## K3Sc2VSe6 (C2/m)
r2SCAN+rVV10 results
mean Bader effective charge Q_B of K: 0.78 e
mean Bader effective charge Q_B of Sc: 1.82 e
mean Bader effective charge Q_B of V: 1.47 e
mean Bader effective charge Q_B of Se: -1.24 e

## Cs2MnNp2Se6 (C2/m)
r2SCAN+rVV10 results
d_NN(Mn–Se): 2.78 Å
d_NN(Np–Se): 2.83 Å
d_NN(Cs–Se): 3.58 Å

## RbTlWBr6 (P-31c)
r2SCAN+U+rVV10 results
magnetisation μ_0M: 0.070 T

## LaY2Mg3Rh2Pt (Amm2)
DFT-r2SCAN results
rhodium electric field gradient (V_zz): -7.45 ×10²¹ V/m²
quadrupole asymmetry parameter for rhodium: 0.88

## BaMo2H8 (Cm)
DFT-r2SCAN results
electronic DOS at the Fermi energy: 0.019 per eV per atom

## V2Au3Sb4 (P63/mmc), 121Sb Mössbauer spectrum
DFT-r2SCAN results
average isomer shift relative to InSb: -0.81 mm/s

## Y3ScIn (Cmcm)
DFT-r2SCAN results
Y 4d partial density of states at the Fermi level per eV per Y atom: 0.88
Sc 3d partial density of states at the Fermi level per eV per Sc atom: 0.66
In 5s partial density of states at the Fermi level per eV per In atom: 0.016
In 5p partial density of states at the Fermi level per eV per In atom: 0.25

## V2GaN (P6_3/mmc)
DFT-r2SCAN results
vanadium electric field gradient (V_zz): 0.56 ×10²¹ V/m²
quadrupole asymmetry parameter for vanadium: 0.95
magnitude of the V quadrupole coupling constant: 0.707 MHz
position of the highest-frequency peak in the vanadium NQR spectrum: 0.137 MHz
gallium electric field gradient (V_zz): -13.6 ×10²¹ V/m²
quadrupole asymmetry parameter for gallium: 0.09

## Tl3Ce3NpSe8 (R-3m)
r2SCAN+rVV10 results
DOS effective mass m_d* of the conduction band: 7.8 m₀
effective DOS N_c (T = 300 K): 5.4e+20 per cm³
separation between the lowest conduction band and the next one of the same spin: 0.01 eV
absolute energy difference between the majority- and minority-spin conduction band edges: 0.85 eV
m_h* (DOS): 22 m₀
effective density of states in the valence band at room temperature: 2.5e+21 per cm³

## CsTlZrF6 (P312)
DFT-r2SCAN results
hole effective mass in the ab plane: 8.4 m₀
m*_h,∥c: 31 m₀

## La2Tc2Br (P63/mmc)
r2SCAN+rVV10 results
occupation n_5d per La atom: 2.1
occupied La 5d band centre relative to E_F: -2.27 eV
occupation n_4f per La atom: 0.2
occupied La 4f band centre relative to E_F: -2.08 eV
occupation n_4d per Tc atom: 6.1
occupied Tc 4d band centre relative to E_F: -2.63 eV

## KPdNp2S4 (Cmcm)
DFT-r2SCAN results
magnetisation μ_0M: 0.42 T
spin polarization ratio at the Fermi level: 71 %

## Ca5Rh12Ga7 (R-3m)
DFT-r2SCAN results
mean Bader basin volume V_Bader of Ca: 13.5 Å^3
mean Bader basin volume V_Bader of Rh: 20.8 Å^3
mean Bader basin volume V_Bader of Ga: 13.7 Å^3

## BiCu3S3 (P212121)
DFT-r2SCAN results
energy above the convex hull: 12 meV per atom
atomisation energy per atom: 3.55 eV atom⁻¹
density: 6.12 g/cm³
energy of formation including the spin-orbit interaction: -0.259 eV atom⁻¹
experiment: density = 6.19 g/cm³ (wittichenite, synthetic), formation enthalpy = -209.9 kJ/mol (298 K, EMF)

## Cs2Y2NpS6 (C2/m)
r2SCAN+rVV10 results
m_h* along b: 3.5 m₀
hole effective mass along a: 9.5 m₀

## MnSc2TiO6 (P21/c)
DFT-HSE06 results
computed direct gap E_g^dir: 3.03 eV

## RbMnZrF7 (Cmcm)
DFT-HSE06 results
highest Mn on-site moment magnitude within atom-centered spheres: 4.31 μB

## ZnScInTe3 (Pnma)
r2SCAN+rVV10 results
m_e*[010]: 0.50 m₀
electron effective mass along [001]: 0.60 m₀
electron effective mass along a: 0.77 m₀

## Cs3FeBr5 (I4/mcm)
r2SCAN+U+rVV10 results
elastic stiffness C11: 21.0 GPa
elastic stiffness C12: 8.1 GPa
elastic stiffness C13: 11.8 GPa
elastic stiffness C33: 23.0 GPa
elastic stiffness C44: 11.7 GPa
elastic stiffness C66: 8.9 GPa

## BaTi2As2 (I4/mmm)
DFT-r2SCAN results
C_abs/V of a small sphere in water (400–700 nm): 14 μm²/μm³
C_abs/V of a small sphere in water (700–1350 nm): 11 μm²/μm³

## ScMg2 (Cmcm)
DFT-r2SCAN results
C_abs/V of a small sphere in water (400–700 nm): 19 μm²/μm³
C_abs/V of a small sphere in water (700–1350 nm): 5.6 μm²/μm³

## Sc3Ti3In2 (Pm)
DFT-r2SCAN results
occupation n_3d per Sc atom: 1.9
occupied Sc 3d band centre relative to E_F: -1.32 eV
occupation n_3d per Ti atom: 2.8
occupied Ti 3d band centre relative to E_F: -1.10 eV
occupation n_5s per In atom: 1.2
occupied In 5s band centre relative to E_F: -5.98 eV

## Pd5Ga (Cmmm)
DFT-r2SCAN results
C_abs/V of a small sphere in water (400–700 nm): 18 μm²/μm³
C_abs/V of a small sphere in water (700–1350 nm): 3.5 μm²/μm³

## Ni2RhZn3 (Cmmm)
DFT-r2SCAN results
mean Bader effective charge Q_B of Ni: -0.19 e
mean Bader effective charge Q_B of Rh: -0.58 e
mean Bader effective charge Q_B of Zn: 0.32 e